Simulation summary

Within SevenNet-l3i5 (machine-learned potential), ordered RuTa0.5Nb0.5N2 in #156 (remark: doubtful: it relaxed to a cell whose proportions differ from the given one's by over 8%) is found to have a volume of 12.6 Å^3/atom. Mg4Cd2TeSe5 in #1 ([001] axis strained uniaxially by +2%) was studied in r2SCAN meta-GGA, where its volume equals 28.4 Å^3/atom. Within r2SCAN+D3(BJ), Lu2In2GaN5 in #166 is found to have a volume of 12.1 Å^3/atom. Si6CSn4Ge in #1 was studied in DFT (PBEsol), where its volume equals 22.2 Å^3/atom.